First-principles data

DFT (LDA) predicts that NaAgIn₂S₄ [I4̄] has a volume of 24.2 Å³/atom.